With r²SCAN, we obtain for CaPb4S5 (I4/m, tetragonal) a lattice constant a of 9.373 Å and a lattice constant c of 5.930 Å.
Calculations on a (100) slab of Mg2ZnS2Se (Cmc21, orthorhombic) (d_slab = 11.9 Å) with HSE06 yield an ionization potential of 6.61 eV.
With HISS, we obtain for a Ta-for-Sc substitution in rock-salt scandium monosulphide (1/16 substitution) a density of states within about 0.4 eV of the Fermi level of 0.416 states/eV per atom.
With mBEEF, we obtain for the (100) surface of ZrMoSi (Pnma) (13.9 Å film) (remark: doubtful: it includes the strain energy of another functional's geometry) a surface energy of 2.86 J/m².
With MACE-MPA-0 (machine-learned potential), we obtain for Ti4V3C3N4 (R3m, rhombohedral) an elastic constant C44 of 203.9 GPa and a Poisson's ratio (Hill average) of 0.242.
With r2SCAN+rVV10, we obtain for MgRu2Al3 (P4/mmm, tetragonal) (remark: doubtful) a density of states within about 0.4 eV of the Fermi level of 0.248 states/eV per atom.
Calculations on an Ir-for-Pt substitution in Ca3Pt2In3 (P31m, trigonal) (1/6 substitution) with HSE06 yield a density of states within about 0.4 eV of the Fermi level of 0.438 states/eV per atom.
With LDA, we obtain for a neutral P vacancy defect (site 1 of 3) in In2PSb (Pm, monoclinic) (24-atom supercell) (remark: doubtful) a net spin moment of the cell of 0.135 μB and a largest spin moment on one atom of 0.022 μB.